Computed values

MACE-MPA-0 (machine-learned potential) run on Mg3HgSSe3 in Amm2 finished: E_f = -1.00 eV atom⁻¹
r2SCAN+D3(BJ)-ATM run on La2InSbTe6 in Cm, #8 finished: E_f = -0.97 eV atom⁻¹
SevenNet-l3i5 (machine-learned potential) run on NaLiSeO4 in I-4, #82 finished: E_f = -1.39 eV atom⁻¹
LDA run on CaIr2O6 in P-31m, #162 (remark: doubtful: it includes the strain energy of another functional's geometry) finished: E_f = -1.59 eV atom⁻¹